We ran r2SCAN meta-GGA on the (001) NiPtSb$_4$ surface (P2/m, no. 10) (terminated by Sb over Pt) and found that its work function is 4.74 eV. When the (112) tetragonal UCaLiF8 surface (I-4, No. 82) (top layer F, then F and F) is calculated with r²SCAN+U, the mean surface energy is 0.32 J/m², the filled surface states above valence top is 0.57 eV and the mean tensile surface stress averaged over directions is 0.4 N/m. We ran r2SCAN meta-GGA on the (11$\bar{2}$6) rhombohedral dichromium trisulfide surface (terminated by 3 S over Cr) and found that its surface energy is 0.79 J/m2. When the (010) surface of SrS3 (Aea2) (ending in S over SrS) is calculated with r²SCAN+rVV10, the surface energy is 0.44 J/m2. When a neutral O vacancy in YZnPO (R-3m) (O-rich) is calculated with r2SCAN meta-GGA, the defect formation energy is 6.49 eV. When the (021) monoclinic arsenic(III) selenide surface (terminated by 2 Se over As, from the bulk band edges) is calculated with HSE06 hybrid DFT, the ionization energy is 6.18 eV. When N on S's site in FeSbS (P21/c) is calculated with r²SCAN with HSE06 band edges (remark: further charges may be stable), the zero phonon line (hole capture at charge -1) is 0.89 eV, the relaxation energy (hole capture at charge -1) is 0.18 eV, the mean phonon energy (hole capture at charge -1) is 34 meV, the lower bound on the Huang Rhys factor (hole capture at charge -1) is 5.2, the classical barrier to nonradiative capture (hole capture at charge -1) is 0.73 eV and the emission peak if radiative (hole capture at charge -1) is 0.71 eV. We ran r²SCAN+rVV10 on the (101) BaMnBiF surface (P4/nmm, no. 129) (terminated by Ba over MnF, from the bulk band edges) and found that its electron affinity is 1.68 eV. We ran r²SCAN with HSE06 band edges on a N vacancy in Sr$_3$P$_6$O$_6$N$_8$ (P$\bar{3}$, no. 147) (6g site at (0.03, 0.33, 0.39)) (remark: further charges may be stable) and found that its emission width at 300 K (electron capture at charge 0) is 0.80 eV. We ran r2SCAN meta-GGA on Si on the N site paired with an Al atom occupying a Si lattice site in beta-silicon nitride (remark: Al_Si–Si_N(+4) may not be converged) and found that its transition level above valence band (+4/+2) is -0.20 eV. We ran r2SCAN meta-GGA on a vacancy of Al next to a vacancy of O in rhombohedral LaAlO3 (R-3c) and found that its metastable transition level above valence band (0/-1) is 0.23 eV. We ran HSE06 hybrid DFT on O in an interstitial position paired with C on the Si site in 4H-silicon carbide (remark: C_Si–O_i can rearrange into a lower defect; shallow levels aren't counted) and found that its lowest stable charge is 0 e.